First-principles data

## ZrRh2 (#227)
HSE12s results
density of electronic states g(E) within roughly 0.2 eV on either side of the Fermi level: 0.848 states/eV per atom

## LaPt2ZnSi2 (#164)
DFT-r2SCAN results
density of electronic states g(E) within roughly 0.2 eV on either side of the Fermi level: 0.425 states/eV per atom
Drude plasma energy ħω_p averaged over directions: 5.270 eV
ωp (basal plane): 5.773 eV
c-axis Drude plasma frequency: 4.082 eV
(ρλ)_avg over directions: 12.79 10⁻¹⁶ Ω m²
(ρλ)_ab: 11.08 10⁻¹⁶ Ω m²

## Zr3PdAl3Si2 (#189)
DFT-PBEsol results
density of electronic states g(E) within roughly 0.2 eV on either side of the Fermi level: 0.672 states/eV per atom
Hill shear modulus: 61.75 GPa
E_Hill: 161.8 GPa
elastic stiffness coefficient c11: 197.9 GPa
elastic stiffness coefficient c12: 106.1 GPa
elastic stiffness coefficient c13: 115.2 GPa

## half-Heusler DyPdBi
DFT-PBEsol results
remark: not the ground state
density of electronic states g(E) within roughly 0.2 eV on either side of the Fermi level: 2.867 states/eV per atom
Fermi-surface average of vF: 0.530 10⁵ m/s
spin polarisation of the electronic states near the Fermi level: -93.50 %
maximum atom-resolved spin moment: 4.748 μB

## CuGe2P3 (#44), in the unit cell of CuGe2As3
DFT-r2SCAN results
density of electronic states g(E) within roughly 0.2 eV on either side of the Fermi level: 0.087 states/eV per atom

## GaAuBi2 (#160), pressure: 3 GPa
DFT-HSE06 results
density of electronic states g(E) within roughly 0.2 eV on either side of the Fermi level: 0.397 states/eV per atom
Fermi-surface average of vF: 7.203 10⁵ m/s

## InPb (#123), in the unit cell of InSn
DFT-HSE06 results
density of electronic states g(E) within roughly 0.2 eV on either side of the Fermi level: 0.419 states/eV per atom
Fermi-surface average of vF: 12.62 10⁵ m/s

## InSi5 (P4/mmm), on the lattice of InAl5
DFT-r2SCAN results
density of electronic states g(E) within roughly 0.2 eV on either side of the Fermi level: 0.431 states/eV per atom
Drude plasma energy ħω_p averaged over directions: 11.31 eV
ωp (basal plane): 12.83 eV
c-axis Drude plasma frequency: 7.391 eV
(ρλ)_avg over directions: 5.786 10⁻¹⁶ Ω m²
(ρλ)_ab: 4.658 10⁻¹⁶ Ω m²

## TiNbRu3Ga (#38), under uniaxial strain of -3% in the [001] direction
vdW-DF2 results
density of electronic states g(E) within roughly 0.2 eV on either side of the Fermi level: 0.265 states/eV per atom
energy relative to the unstrained structure: 9.312 meV per atom
uniaxial stress (+ tensile, − compressive): -6.096 GPa

## CuAg (#187), in the unit cell of PtAg
vdW-DF3-opt1 results
density of electronic states g(E) within roughly 0.2 eV on either side of the Fermi level: 0.314 states/eV per atom
Fermi-surface average of vF: 11.60 10⁵ m/s

## MgAu3 (I4/mmm), on the lattice of TiAu3
DFT-HSE06 results
density of electronic states g(E) within roughly 0.2 eV on either side of the Fermi level: 0.240 states/eV per atom
Fermi-surface average of vF: 14.84 10⁵ m/s

## Sr2PtAl (#160), under uniaxial strain of -1% in the [11-20] direction
BEEF-vdW results
density of electronic states g(E) within roughly 0.2 eV on either side of the Fermi level: 0.847 states/eV per atom
Fermi-surface average of vF: 4.080 10⁵ m/s
energy relative to the unstrained structure: 0.280 meV per atom
uniaxial stress (+ tensile, − compressive): -0.205 GPa

## monoclinic WP2, -1.5% (100) biaxial strain
DFT-HSE06 results
density of electronic states g(E) within roughly 0.2 eV on either side of the Fermi level: 0.167 states/eV per atom
energy relative to the unstrained structure: 8.980 meV per atom
mean in-plane normal stress in the tension-positive convention: -6.837 GPa

## AgPdCuSn (#119)
LDA (VWN) results
density of electronic states g(E) within roughly 0.2 eV on either side of the Fermi level: 0.380 states/eV per atom
Fermi-surface average of vF: 8.643 10⁵ m/s

## Zr2V2C3Si (#44), in the unit cell of Zr2Ta2C3Si
DFT-PBEsol results
density of electronic states g(E) within roughly 0.2 eV on either side of the Fermi level: 0.480 states/eV per atom

## Bi2AsN (#123)
HISS results
density of electronic states g(E) within roughly 0.2 eV on either side of the Fermi level: 0.140 states/eV per atom
Hill shear modulus: 54.66 GPa
E_Hill: 137.8 GPa
elastic stiffness coefficient c11: 167.6 GPa
elastic stiffness coefficient c12: 85.77 GPa
elastic stiffness coefficient c13: 33.24 GPa

## Au3Sb (#139)
DFT-PBEsol results
density of electronic states g(E) within roughly 0.2 eV on either side of the Fermi level: 0.413 states/eV per atom
Fermi-surface average of vF: 7.256 10⁵ m/s
Drude plasma energy ħω_p averaged over directions: 6.111 eV
ωp (basal plane): 6.210 eV
c-axis Drude plasma frequency: 5.910 eV
(ρλ)_avg over directions: 11.42 10⁻¹⁶ Ω m²

## TaIr2Cu (#139), (001)-plane biaxial strain: +1.6%, cell clamped out of plane
OFR2 results
density of electronic states g(E) within roughly 0.2 eV on either side of the Fermi level: 0.518 states/eV per atom
Fermi-surface average of vF: 5.311 10⁵ m/s
energy relative to the unstrained structure: 12.31 meV per atom
mean in-plane normal stress in the tension-positive convention: 8.653 GPa

## CsNaMoCl6 (#149), +2.4% (0001) biaxial strain
AM05 results
density of electronic states g(E) within roughly 0.2 eV on either side of the Fermi level: 0.843 states/eV per atom
spin polarisation of the electronic states near the Fermi level: 100 %
maximum atom-resolved spin moment: 1.310 μB

## BaLaSn2O6 (#225), in the unit cell of BaLaAl2O6
OFR2 results
remark: doubtful: the average over energy may be far from the value at the Fermi level itself, and can even change the other way
density of electronic states g(E) within roughly 0.2 eV on either side of the Fermi level: 0.535 states/eV per atom

## bcc Li, under uniaxial strain of -2.4% in the [001] direction
rev-vdW-DF2 results
density of electronic states g(E) within roughly 0.2 eV on either side of the Fermi level: 0.485 states/eV per atom
Fermi-surface average of vF: 8.281 10⁵ m/s
energy relative to the unstrained structure: -0.196 meV per atom
uniaxial stress (+ tensile, − compressive): 0.100 GPa

## VNi6Bi (#123), -3% (001) biaxial strain
DFT-r2SCAN results
density of electronic states g(E) within roughly 0.2 eV on either side of the Fermi level: 0.720 states/eV per atom
energy relative to the unstrained structure: 18.27 meV per atom
mean in-plane normal stress in the tension-positive convention: -8.829 GPa

## PTe (I4/mmm)
DFT-PBEsol results
density of electronic states g(E) within roughly 0.2 eV on either side of the Fermi level: 0.374 states/eV per atom
Fermi-surface average of vF: 10.66 10⁵ m/s

## RuPt2Ag (#123)
WC results
density of electronic states g(E) within roughly 0.2 eV on either side of the Fermi level: 1.042 states/eV per atom
Fermi-surface average of vF: 3.545 10⁵ m/s

## TaCoSi (#63)
AM05 results
density of electronic states g(E) within roughly 0.2 eV on either side of the Fermi level: 0.612 states/eV per atom

## ζ-V4C3
WC results
density of electronic states g(E) within roughly 0.2 eV on either side of the Fermi level: 0.486 states/eV per atom

## MgZrIrCu (#216)
DFT (LDA) results
density of electronic states g(E) within roughly 0.2 eV on either side of the Fermi level: 0.641 states/eV per atom
Fermi-surface average of vF: 4.203 10⁵ m/s

## Mo4C2SiGe (P-6m2)
DFT-PBEsol results
density of electronic states g(E) within roughly 0.2 eV on either side of the Fermi level: 0.559 states/eV per atom
Hill shear modulus: 91.69 GPa
E_Hill: 243.4 GPa
elastic stiffness coefficient c11: 328.9 GPa
elastic stiffness coefficient c12: 155.8 GPa
elastic stiffness coefficient c13: 201.3 GPa

## LuCo2B2 (Fddd)
DFT-r2SCAN results
density of electronic states g(E) within roughly 0.2 eV on either side of the Fermi level: 0.398 states/eV per atom

## Ti3Pd5 (P4/mmm), +1.5% biaxial strain in the (001) plane
DFT-PBEsol results
density of electronic states g(E) within roughly 0.2 eV on either side of the Fermi level: 0.637 states/eV per atom
energy relative to the unstrained structure: 5.703 meV per atom
mean in-plane normal stress in the tension-positive convention: 4.111 GPa

## Ta2C (R-3m), on the lattice of Hf2C
DFT-PBEsol results
density of electronic states g(E) within roughly 0.2 eV on either side of the Fermi level: 0.653 states/eV per atom
Fermi-surface average of vF: 2.897 10⁵ m/s

## In2Al2N3Sb (#25)
r²SCAN+rVV10+SOC results
density of electronic states g(E) within roughly 0.2 eV on either side of the Fermi level: 0.166 states/eV per atom